Hf3RuCN3 (Pm-3m), on the lattice of Hf3ZrCN3 by WC -> density of states within about 0.2 eV of the Fermi level 0.435 states/eV per atom, largest spin moment on one atom 0.000 μB
PtAu2Zn (P4/mmm), on the lattice of NiAu2Zn by AM05 -> density of states within about 0.2 eV of the Fermi level 0.226 states/eV per atom
TiRuAgPt (Pmmm) by TPSS -> density of states within about 0.2 eV of the Fermi level 0.884 states/eV per atom, mean Fermi velocity 2.813 10⁵ m/s
ZrMoS3Te (P3m1), at 4 GPa by r2SCAN+D3(BJ) -> density of states within about 0.2 eV of the Fermi level 0.296 states/eV per atom, spin polarisation near the Fermi level 41.87 %, largest spin moment on one atom 0.331 μB
Sc4NiIr3 (I4/mmm) by hybrid DFT (HSE06) -> density of states within about 0.2 eV of the Fermi level 0.317 states/eV per atom
In4O5Te (C2/m) by hybrid DFT (HSE06) -> density of states within about 0.2 eV of the Fermi level 0.078 states/eV per atom
ordered Zr0.25Ti0.75C (Pm-3m) by DFT (r2SCAN) -> density of states within about 0.2 eV of the Fermi level 0.119 states/eV per atom
Au3Ag2 (C2/m), -1.2% biaxial strain in the (001) plane by DFT (r2SCAN) -> density of states within about 0.2 eV of the Fermi level 0.255 states/eV per atom, energy relative to the unstrained cell 1.545 meV/atom, mean in-plane stress, positive in tension -1.225 GPa
Ti4ZrCu (P4/mmm) by DFT-PBEsol -> density of states within about 0.2 eV of the Fermi level 1.046 states/eV per atom, shear modulus (Hill average) 44.99 GPa, Young's modulus (Hill average) 119.8 GPa, elastic constant C11 191.5 GPa, elastic constant C12 64.85 GPa, elastic constant C13 102.2 GPa
α′-CoFe, -3% biaxial strain in the (111) plane, other dimensions held by DFT (r2SCAN) -> density of states within about 0.2 eV of the Fermi level 0.404 states/eV per atom, mean Fermi velocity 5.935 10⁵ m/s, spin polarisation near the Fermi level -36.77 %, largest spin moment on one atom 3.024 μB, energy relative to the unstrained cell 35.20 meV/atom, mean in-plane stress, positive in tension -17.64 GPa; vs lab value: unstrained CoFe (ordered CsCl type, Pm-3m): ordered moment = 3.05 μB (for Fe, approximate)
TaNb2HfN4 (Pmm2), on the lattice of TaNb2VN4 by r2SCAN+SOC -> density of states within about 0.2 eV of the Fermi level 0.347 states/eV per atom
CrWN2 (Pmm2) by SCAN+rVV10 -> density of states within about 0.2 eV of the Fermi level 0.621 states/eV per atom, mean Fermi velocity 3.330 10⁵ m/s
Nb2TiSiC4 (P3m1), +1.6% uniaxial strain along [11-20] by hybrid DFT (HSE06) -> density of states within about 0.2 eV of the Fermi level 0.275 states/eV per atom, energy relative to the unstrained cell 1.491 meV/atom, uniaxial stress, positive in tension 2.343 GPa
L12 NbCo3 (Pm-3m) by N12 -> density of states within about 0.2 eV of the Fermi level 1.002 states/eV per atom, mean Fermi velocity 2.594 10⁵ m/s
Ti3PtN (Pm-3m) by OFR2 -> density of states within about 0.2 eV of the Fermi level 0.628 states/eV per atom
Sc2Rh6B (Fm-3m), on the lattice of Ti2Rh6B by DFT-PBEsol -> density of states within about 0.2 eV of the Fermi level 0.551 states/eV per atom
MnRh2Al3 (P4/mmm), -1.5% biaxial strain in the (001) plane by revTPSS -> density of states within about 0.2 eV of the Fermi level 0.290 states/eV per atom, spin polarisation near the Fermi level -7.02 %, largest spin moment on one atom 2.473 μB
ordered Mo0.25W0.75N (Amm2) by HSE03+SOC -> density of states within about 0.2 eV of the Fermi level 0.454 states/eV per atom
Ge3Si2C (I-4m2), -1% biaxial strain in the (001) plane by GFN1-xTB (tight binding) -> density of states within about 0.2 eV of the Fermi level 0.052 states/eV per atom, energy relative to the unstrained cell 1.847 meV/atom, mean in-plane stress, positive in tension -1.460 GPa
Sc2RuIn (P4/mmm) by DFT-PBEsol -> density of states within about 0.2 eV of the Fermi level 0.362 states/eV per atom
Ta4VCN4 (P3m1) by hybrid DFT (HSE06) -> density of states within about 0.2 eV of the Fermi level 0.197 states/eV per atom
VSnS2Se2 (P-3m1), -2% biaxial strain in the (0001) plane by OFR2 -> density of states within about 0.2 eV of the Fermi level 0.278 states/eV per atom, spin polarisation near the Fermi level 85.06 %, largest spin moment on one atom 1.281 μB
Pt2AgGa (I4/mmm) by DFT (LDA) -> density of states within about 0.2 eV of the Fermi level 0.263 states/eV per atom, mean Fermi velocity 9.784 10⁵ m/s
V2MoCr (Fm-3m) by DFT (r2SCAN) -> density of states within about 0.2 eV of the Fermi level 0.843 states/eV per atom, mean Fermi velocity 5.143 10⁵ m/s